Computed values

Calculations on the reaction Ge-Se + H2S → Ge-SH + H-Se of one molecule with one Ge-Se bond in a-GeSe2 (for one 2.44 Å Ge–Se bond chosen for its low-energy transition state, attacked Ge coordinated by 2 Se, leaving Se by 2 Ge, Ge–Se–Ge angle 94°) with r²SCAN+rVV10 (remark: a learned potential made the glass) yield a zero-point correction to the energy of the molecule beside the bond before it reacts (relative to the free gas and the empty glass) of 0.07 eV.